Calculated properties

r²SCAN+D3(BJ)+SOC run on Ta2Mo3 (I4/mmm) finished: density of states within about 0.4 eV of the Fermi energy = 0.542 states/eV per atom